Simulation summary

OFR2 predicts that a neutral Si vacancy defect (site 2 of 3) in SrLaSi3 (Cmcm, No. 63) (relative to the pure elements, supercell of 30 atoms) (remark: doubtful: it includes the strain energy of another functional's geometry) has a formation energy of 0.1 eV.